Calculated properties

crystal	space group	theory	electric field gradient Vzz at Ti [×10²¹ V/m²]	EFG asymmetry parameter η at the Ti site	magnitude of the Ti quadrupole coupling constant [MHz]	highest Ti NQR frequency [MHz]
TiZn₃Zr₁₂	P4/mmm	r2SCAN	-2.13	0.00	12.7	2.73